Calculated properties

Mg7Pd3 in No. 229 / r2SCAN / V/N 19.8 Å³ per atom